We ran MEAM (force field) on orthorhombic Ni2FeMn [Pmmm] ((100) in-plane biaxial strain of -2%) and found that its energy relative to the unstrained cell is 8.856 meV/atom and its mean in-plane stress, positive in tension is -6.175 GPa.